Computed values

lone Co ad-atom on Ag(110) by r²SCAN+rVV10 (remark: the adatom is metastable, as it's lower once it enters or rearranges the surface) -> d(ad–Ag), shortest, most stable site 2.52 Å, Δz from the clean surface's topmost atom, at the most stable binding site 1.02 Å, Bader charge q in the most favorable site 0.23 e, abs(ms) of the adatom from Hirshfeld partitioning, lowest-energy adsorption site 2.09 μB